With PBE+U, we obtain for MgSSeZn(11-20) surface (No. 156) (10.1 Å thick) an EA of 3.52 eV. With DFT-PBE, we obtain for a 2D slab of S3SeZr2 an EA of 5.34 eV. Calculations on CdMgO4Zn2(010) surface (No. 8) (8.3 Å thick) with PBE+D3(BJ) yield an ionization potential of 5.71 eV. With DFT (r2SCAN), we obtain for the (0001) surface of corundum-type In2O3 (R-3c) (7.3 Å film) an EA of 4.64 eV. Experimentally, In2O3 (Ia-3) has an electron affinity of 4.5 eV. Calculations on orthorhombic CKNS(010) surface (13.1 Å thick) with DFT-PBEsol yield an EA of 1.90 eV. Calculations on N2OSiTi(010) surface (No. 9) (8.7 Å thick) with DFT-PBEsol yield an EA of 3.37 eV. Calculations on AlAs3GaIn (No. 8) with DFT-PBE yield a reciprocal of the direction-averaged inverse hole effective mass of 0.066 m_0, a Voigt–Reuss–Hill shear modulus of 34.32 GPa and a Hill Young's modulus EH of 86.11 GPa. With DFT-PBEsol, we obtain for a neutral Mg monovacancy (V_{Mg}) in Al2MgS4 (No. 62) (28-site supercell) (remark: doubtful: the moment doesn't fit the electron count, so bands are partly filled on this k-mesh) a M_tot per cell of 1.213 μ_B and a largest single-site spin moment (m_max) of 0.200 μ_B. Calculations on InCr3O4Cl4 (Fmm2) with rev-vdW-DF2 (remark: doubtful) yield a me* of 1.48 m_0. With DFT-PBE, we obtain for a neutral Te-on-Pb antisite (next to 2 S and 4 Te) in Pb2TeS (P4/mmm) (32-atom cell) (remark: doubtful: the moment doesn't fit the electron count, so bands are partly filled on this k-mesh) a M_tot per cell of 0.620 μ_B and a largest single-site spin moment (m_max) of 0.311 μ_B. Calculations on a neutral Sn monovacancy (V_{Sn}) (site 2 of 2) in Ge2HfO16SiSn4 (No. 69) (24-site supercell) with DFT (r2SCAN) yield a M_tot per cell of 4 μ_B and a largest single-site spin moment (m_max) of 0.447 μ_B. Calculations on a neutral F monovacancy (V_{F}) in CdCs2F6Hg (No. 225) (30-atom cell, chemical potentials of the pure elements) with SevenNet-l3i5 (machine-learned potential) yield an E_form of 2.94 eV.